As1 P1 Sn1 Zn1 [#9] by r2SCAN → average Bader charge of Zn 0.63 e, average Bader charge of Sn 0.93 e, average Bader charge of As -0.71 e, average Bader charge of P -0.85 e
Al1 Cu1 La1 [#189] by r2SCAN → average Bader charge of La 1.26 e, average Bader charge of Cu -1.30 e, average Bader charge of Al 0.04 e
Se5 Te1 [#5] by r2SCAN+rVV10 → average Bader charge of Te 0.37 e, average Bader charge of Se -0.07 e
Ca2 Fe1 Rh1 Sn4 [#38] by r2SCAN → average Bader charge of Ca 1.36 e, average Bader charge of Fe -0.25 e, average Bader charge of Rh -1.13 e, average Bader charge of Sn -0.34 e
Cl6 In1 Np1 Tl1 [#102] by r2SCAN+U → average Bader charge of Tl 0.80 e, average Bader charge of In 0.86 e, average Bader charge of Np 2.36 e, average Bader charge of Cl -0.67 e
O1 Se3 Te1 [#1] by r2SCAN+rVV10 → average Bader charge of Te 1.61 e, average Bader charge of Se -0.14 e, average Bader charge of O -1.18 e
Na2CaRuCl8 [P2/m] by r2SCAN+rVV10 → average Bader charge of Na 0.88 e, average Bader charge of Ca 1.61 e, average Bader charge of Ru 1.44 e, average Bader charge of Cl -0.60 e
S1 Sn3 Te2 [#71] by r2SCAN+rVV10 → average Bader charge of Sn 0.80 e, average Bader charge of Te -0.69 e, average Bader charge of S -1.02 e
Cd1 Ce1 O8 Pa2 [#119] by r2SCAN → average Bader charge of Ce 2.41 e, average Bader charge of Cd 1.42 e, average Bader charge of Pa 2.99 e, average Bader charge of O -1.22 e
Fe1 O9 Sr3 Tc2 [#164] by r2SCAN+U → average Bader charge of Sr 1.64 e, average Bader charge of Fe 1.92 e, average Bader charge of Tc 2.22 e, average Bader charge of O -1.25 e
As4 O3 Sr10 [#139] by r2SCAN+rVV10 → average Bader charge of Sr 1.33 e, average Bader charge of As -2.17 e, average Bader charge of O -1.55 e
Ba1 Cu1 O8 Se2 [#2] by r2SCAN+U → average Bader charge of Ba 1.71 e, average Bader charge of Cu 1.37 e, average Bader charge of Se 2.93 e, average Bader charge of O -1.12 e
F6 K2 Sc1 Tl1 [#148] by r2SCAN → average Bader charge of K 0.90 e, average Bader charge of Tl 0.88 e, average Bader charge of Sc 2.23 e, average Bader charge of F -0.82 e
Au1 Ni4 Tm1 [#216] by r2SCAN → average Bader charge of Tm 1.63 e, average Bader charge of Ni -0.23 e, average Bader charge of Au -0.71 e
Cu2 O4 Pt1 [#12] by r2SCAN+U → average Bader charge of Cu 1.19 e, average Bader charge of Pt 1.63 e, average Bader charge of O -1.00 e
Ca2 Ga1 O1 Y1 [#123] by r2SCAN → average Bader charge of Ca 1.29 e, average Bader charge of Y 1.51 e, average Bader charge of Ga -2.54 e, average Bader charge of O -1.56 e
As4 Ni6 Y1 [#187] by r2SCAN → average Bader charge of Y 1.70 e, average Bader charge of Ni 0.06 e, average Bader charge of As -0.52 e
Cu3 Mo1 S4 [#215] by r2SCAN → average Bader charge of Cu 0.53 e, average Bader charge of Mo 1.29 e, average Bader charge of S -0.72 e
SrNi2P4 [Fddd] by r2SCAN → average Bader charge of Sr 1.46 e, average Bader charge of Ni 0.05 e, average Bader charge of P -0.39 e
C12H10N2PtS2 [#15] by r2SCAN+rVV10 → average Bader charge of N -1.26 e, average Bader charge of H 0.08 e, average Bader charge of Pt 0.51 e, average Bader charge of C 0.13 e, average Bader charge of S -0.18 e
δ-TiH2 [#225] by r2SCAN → average Bader charge of Ti 1.50 e, average Bader charge of H -0.75 e
ScSnMoO6 [P42nm] by r2SCAN+U → average Bader charge of Sc 2.15 e, average Bader charge of Sn 2.60 e, average Bader charge of Mo 2.72 e, average Bader charge of O -1.24 e
Ag1 Ba2 Ge4 Pt3 [#115] by r2SCAN → average Bader charge of Ba 1.28 e, average Bader charge of Pt -1.02 e, average Bader charge of Ag -0.20 e, average Bader charge of Ge 0.17 e
P4 Rh4 Zr3 [#71] by r2SCAN → average Bader charge of Zr 1.70 e, average Bader charge of Rh -0.46 e, average Bader charge of P -0.82 e